DFT results

* B4ScTi [P6/mmm], spin-orbit: if heavy: phonons alone in r2SCAN, at 300 K resistivity due to electron-phonon scattering at 300 K 7.12 μΩ cm, r2SCAN electron mean free path at 300 K, including any spin-orbit correction 17.2 nm
* B5BeZr3 [P-62m], spin-orbit: if heavy: phonons alone in r2SCAN, at 300 K resistivity due to electron-phonon scattering at 300 K 9.12 μΩ cm, r2SCAN electron mean free path at 300 K, including any spin-orbit correction 18.4 nm
* CoCuNi6 [Fm-3m]: phonons alone in PBEsol, with the spins held in order, at 300 K resistivity due to electron-phonon scattering at 300 K 2.18 μΩ cm, phonon-limited electron mean free path at 300 K 62.6 nm
* BiHf4S3 [P-6m2], spin-orbit: if heavy: the Boltzmann equation for a metal (on r2SCAN's electron-phonon coupling, with PBEsol's spin-orbit correction) resistivity due to electron-phonon scattering at 300 K 62.38 μΩ cm, phonon-limited resistivity at 300 K along the most conductive direction (r2SCAN, with any spin-orbit correction) 45.08 μΩ cm, ρ_max/ρ_min over directions (r2SCAN, SOC-corrected where applicable) 5.95, r2SCAN electron mean free path at 300 K, including any spin-orbit correction 6.2 nm, τ_Drude (300 K, r2SCAN, SOC-corrected where applicable) 10.3 fs, electrical resistivity of a square nanowire 8 nm wide at 300 K (r2SCAN, with any SOC correction) 66.6 μΩ cm
* Fe2Ga [Cmmm]: phonons alone in PBEsol, with the spins held in order, at 300 K resistivity due to electron-phonon scattering at 300 K 17.38 μΩ cm, phonon-limited electron mean free path at 300 K 12.8 nm
* FePd2 [I4/mmm]: phonons alone in PBEsol, with the spins held in order, at 300 K resistivity due to electron-phonon scattering at 300 K 2.32 μΩ cm, phonon-limited electron mean free path at 300 K 75.5 nm
* NiY2Zn [Fm-3m], spin-orbit: if heavy: phonons alone in r2SCAN, at 300 K resistivity due to electron-phonon scattering at 300 K 29.98 μΩ cm, r2SCAN electron mean free path at 300 K, including any spin-orbit correction 5.2 nm
* Y2Fe15Ga2 [R-3m]: phonons alone in PBEsol, with the spins held in order, at 300 K (remark: relaxed again to a volume 10% smaller than its try's) resistivity due to electron-phonon scattering at 300 K 68.25 μΩ cm, phonon-limited electron mean free path at 300 K 2.9 nm
* Fe2NiPt [P4/mmm]: phonons alone in PBEsol, with the spins held in order, at 300 K resistivity due to electron-phonon scattering at 300 K 3.77 μΩ cm, phonon-limited electron mean free path at 300 K 36.1 nm
* CuHf4Ni3Sn4 [P-43m], spin-orbit: if heavy: the Boltzmann equation for a metal (on r2SCAN's electron-phonon coupling, with PBEsol's spin-orbit correction) resistivity due to electron-phonon scattering at 300 K 23.75 μΩ cm, phonon-limited resistivity at 300 K along the most conductive direction (r2SCAN, with any spin-orbit correction) 23.75 μΩ cm, ρ_max/ρ_min over directions (r2SCAN, SOC-corrected where applicable) 1.00, 300 K mean free path of conduction electrons 12.7 nm, τ_Drude (300 K, r2SCAN, SOC-corrected where applicable) 25.6 fs, electrical resistivity of a square nanowire 8 nm wide at 300 K (r2SCAN, with any SOC correction) 46.3 μΩ cm
* Co4PSi7 [P-43m], spin-orbit: if heavy: phonons alone in r2SCAN, at 300 K resistivity due to electron-phonon scattering at 300 K 10.43 μΩ cm, r2SCAN electron mean free path at 300 K, including any spin-orbit correction 12.9 nm
* CuHf5Sb3 [P6_3/mcm], spin-orbit: if heavy: the Boltzmann equation for a metal (on r2SCAN's electron-phonon coupling, with PBEsol's spin-orbit correction) resistivity due to electron-phonon scattering at 300 K 54.21 μΩ cm, phonon-limited resistivity at 300 K along the most conductive direction (r2SCAN, with any spin-orbit correction) 28.64 μΩ cm, ρ_max/ρ_min over directions (r2SCAN, SOC-corrected where applicable) 3.42, 300 K mean free path of conduction electrons 4.9 nm, τ_Drude (300 K, r2SCAN, SOC-corrected where applicable) 11.3 fs, electrical resistivity of a square nanowire 8 nm wide at 300 K (r2SCAN, with any SOC correction) 38.9 μΩ cm